First-principles data

compound, space group, system, theory, remark, result
Ti6C2O, No. 136, "(001) surface, 13.7 Å thin film", DFT (PBEsol), -, density of states N(E) averaged over approximately E_F ± 0.2 eV 0.776 states/eV per atom
CaZn, Pm-3m, "(101) surface, 10.2 Å film", OFR2, -, density of states N(E) averaged over approximately E_F ± 0.2 eV 0.810 states/eV per atom
IrRhIn2, Fm-3m, "(110) surface, 4.5 Å film", DFT (PBEsol), doubtful, density of states N(E) averaged over approximately E_F ± 0.2 eV 0.861 states/eV per atom
LaZnAsN, No. 186, "(11-20) surface, 6.0 Å thin film", DFT (r2SCAN), -, density of states N(E) averaged over approximately E_F ± 0.2 eV 0.934 states/eV per atom
RuNi3Cu2, No. 156, -, BEEF-vdW, -, density of states N(E) averaged over approximately E_F ± 0.2 eV 1.202 states/eV per atom; electron spin polarization in an energy window around E_F -37.30 %; maximum site-projected spin moment 0.592 Bohr magnetons
Mn4AlC2As, P-6m2, -, DFT (r2SCAN), -, density of states N(E) averaged over approximately E_F ± 0.2 eV 0.429 states/eV per atom; electron spin polarization in an energy window around E_F -23.18 %; maximum site-projected spin moment 2.384 Bohr magnetons
CoNi2Se4, No. 12, "(001) surface, 10.6 Å thin film", DFT (r2SCAN), -, density of states N(E) averaged over approximately E_F ± 0.2 eV 0.736 states/eV per atom
SrAu3, No. 166, "(11-20) surface, 11.7 Å thin film", DFT (r2SCAN), -, density of states N(E) averaged over approximately E_F ± 0.2 eV 0.307 states/eV per atom
CaPt2Ga2, No. 139, "(100) surface, 6.1 Å thin film", DFT (PBEsol), doubtful, density of states N(E) averaged over approximately E_F ± 0.2 eV 0.373 states/eV per atom
Ca2Mg2Cu, -, "thin film exposing the (11-20) face, film thickness ~8 Å, plane indexed on the ordered lattice", hybrid DFT (HSE06), -, density of states N(E) averaged over approximately E_F ± 0.2 eV 0.695 states/eV per atom
Nb5Mo4Al, No. 123, "(110) surface, 4.6 Å thin film", DFT (PBEsol), -, density of states N(E) averaged over approximately E_F ± 0.2 eV 1.127 states/eV per atom
CaMg5La2, No. 139, -, DFT (PBEsol), -, density of states N(E) averaged over approximately E_F ± 0.2 eV 0.800 states/eV per atom; G_Hill 16.40 GPa; VRH Young's modulus 42.05 GPa; C11 57.81 GPa; C12 8.32 GPa; C13 29.42 GPa
Fe5Si, No. 164, "(10-10) surface, 10.2 Å thin film", EV93, -, density of states N(E) averaged over approximately E_F ± 0.2 eV 0.816 states/eV per atom; electron spin polarization in an energy window around E_F -31.02 %; maximum site-projected spin moment 2.699 Bohr magnetons
Zr3NbN3, No. 63, "(001) surface, 9.2 Å thin film", r²SCAN+SOC, -, density of states N(E) averaged over approximately E_F ± 0.2 eV 0.514 states/eV per atom
RhAl8, I4/mmm, "(100) surface, 4.2 Å film", r²SCAN+SOC, doubtful, density of states N(E) averaged over approximately E_F ± 0.2 eV 0.493 states/eV per atom
SrMg4, No. 87, -, OFR2, -, density of states N(E) averaged over approximately E_F ± 0.2 eV 0.476 states/eV per atom
La3NiCu3, No. 12, "(100) surface, 10.0 Å thin film", HSE12s, -, density of states N(E) averaged over approximately E_F ± 0.2 eV 0.792 states/eV per atom
RhCo2Ni, No. 156, "(11-20) surface, 5.1 Å thin film", DFT (r2SCAN), -, density of states N(E) averaged over approximately E_F ± 0.2 eV 0.972 states/eV per atom; electron spin polarization in an energy window around E_F -68.73 %; maximum site-projected spin moment 2.096 Bohr magnetons
CuS2, R-3m, -, vdW-DF-C09, -, density of states N(E) averaged over approximately E_F ± 0.2 eV 0.414 states/eV per atom; mean magnitude of the group velocity on the Fermi surface 6.264 10⁵ m/s
ScPt2Zn, No. 123, "(110) surface, 9.3 Å thin film", HSEsol, -, density of states N(E) averaged over approximately E_F ± 0.2 eV 0.247 states/eV per atom
Ag2AsS3, Imm2, "(010) surface, 22.8 Å film", DFT (PBEsol), -, density of states N(E) averaged over approximately E_F ± 0.2 eV 0.381 states/eV per atom
MgPtNiAl, No. 216, "(110) surface, 17.0 Å thin film", DFT (PBEsol), -, density of states N(E) averaged over approximately E_F ± 0.2 eV 0.511 states/eV per atom
AuBi, -, "(110) film, about 10 Å thick", hybrid DFT (HSE06), -, density of states N(E) averaged over approximately E_F ± 0.2 eV 0.518 states/eV per atom
BaRhIn2, -, "(001) film, about 8 Å thick, with Mg for the outermost In", DFT (LDA), -, density of states N(E) averaged over approximately E_F ± 0.2 eV 0.575 states/eV per atom